Computed values

Within LAK with a full core hole on r2SCAN geometries, an O atom (neighbours Zn at 1.92 Å (which has 4 O), Zn at 2.01 Å (3 O), In at 2.07 Å (5 O), In at 2.42 Å (5 O)) in low-density a-InGaZnO4 model with ρ = 5.24 g·cm⁻³ (quenched, defect-free, sample ID 1, 1 eV broadening applied, energy calibrant: measured ZnO peak) (remark: not checked against measurements; a learned potential made the glass) is found to have an oxygen K-edge photoabsorption cross section at peak 1 of 4 of 0.77 Mb, a σ_peak (O K-edge, 2nd of 4 peaks) of 0.77 Mb, an O K-edge XANES intensity at the top of peak 3 of 4 (as a cross section) of 0.67 Mb and an O K-edge NEXAFS peak height (absolute cross section, 4th of 4 peaks) of 0.43 Mb.